{"compound": "bare (-111) surface of monoclinic HfO2", "system": "band of the symmetric C-H stretch of CH3 bonded to N (the lower in wavenumber of 2 such; 2 modes per cell) at the reacting site after the step SiMe2(NMe2)2 → SiMe2(NMe2)* + NMe2*, 1.3 nm² cell", "method": "r2SCAN+rVV10", "remark": "such values missed their lab check in r2SCAN+rVV10; the product may have lower forms", "ν̃_harm of the band's lowest-wavenumber component [cm^-1]": 2893, "highest harmonic normal-mode frequency within the band [cm^-1]": 2908, "harmonic wavenumber for polarization perpendicular to the surface [cm^-1]": 2906, "harmonic wavenumber for an electric field parallel to the surface [cm^-1]": 2901}
{"compound": "adsorbate-free W(110)", "system": "reaction Pt(MeCp)Me3 → Pt(MeCp)Me2* + Me* (dissociative adsorption), 1.13 nm² cell", "method": "RPBE//r2SCAN+rVV10", "remark": "not checked against measurements", "E(product) − E(separated reactants) [eV]": -2.42}
{"compound": "adsorbed cyclo-CH2CH2CH2CHCH on the (111) surface of platinum", "method": "rev-vdW-DF2", "d_min(C–Pt), adsorbate C to surface Pt [Å]": 2.12, "max. C-C bond length (adsorbate) [Å]": 1.53}
{"compound": "amorphous In-Zn-O with In:Zn = 1:5", "system": "O atom (bonded to 4 Zn; 3.83 Å from the defect) at interstitial H (charge -1; as a hydroxyl; nearest metals Zn at 2.4 Å, Zn at 2.4 Å, Zn at 2.5 Å, Zn at 2.6 Å and Zn at 2.6 Å)", "method": "LAK on r2SCAN geometries", "remark": "such values missed their lab check; a learned potential made the glass; it may ionize in a larger cell; metals trap two of the electrons, and in HSE06 such forms are almost never as stable as charge +1; includes a lasting rearrangement of the glass", "oxygen-17 quadrupolar coupling C_Q [MHz]": 1.87}
{"compound": "wurtzite-structure AlN containing 8.33 at.% magnesium and 8.33 at.% zirconium relative to total cations", "system": "(0001) film at +2% biaxial strain, one quasi-random Al40Mg4Zr4N48 cell, uniform polarization reversal through the layered hexagonal structure", "method": "r2SCAN meta-GGA", "remark": "not checked against measurements", "polarization switching barrier [meV per formula unit]": 201.9, "reaction energy of polarization switching, E_final − E_initial, without dopant rearrangement [meV per formula unit]": 0.8, "spontaneous polarization Ps (half the switched charge along c) [μC/cm²]": 112.9}
{"compound": "an O vacancy with added H near the interface of orthorhombic Hf0.5Zr0.5O2(100) on amorphous Al2O3", "system": "0.7 Å into the amorphous Al2O3 from interface 1", "method": "r2SCAN meta-GGA", "remark": "one site in one model; a lower structure may be missing; the passivant doesn't stay bonded at the defect; not checked against measurements", "binding energy of H relative to a free H atom (positive if bound), charge state +2 before and after binding [eV]": 0.82}
{"compound": "amorphous In-Zn-O with In:Zn = 1:3", "system": "Zn atom (bonded to 5 O; 3.14 Å from the defect) at an O vacancy holding two H (charge 0; as two H on metals; the missing O was bonded to 1 In and 3 Zn; nearest metals In at 2.0 Å, Zn at 2.1 Å, Zn at 2.1 Å, Zn at 2.3 Å and In at 3.3 Å)", "method": "HSE06 on r2SCAN geometries", "remark": "such values missed their lab check; a learned potential made the glass; the sign means little, as η is near 1", "⁶⁷Zn quadrupole coupling constant (C_Q) [MHz]": -11.8}
{"compound": "monoclinic ZrO2", "system": "nitrogen dopant on an oxygen site, on the O site with 4 Zr neighbours at a mean 2.21 Å, net spin 1 μB at charge 0 and 0 μB at charge -1, in a metastable form at charge 0", "method": "DD-r2SCAN", "remark": "one charge is never the lowest (negative U); the host also self-traps holes; such values missed their lab check", "0 K emission peak width (FWHM) for capture of a VBM hole by the -1 charge state [eV]": 0.53}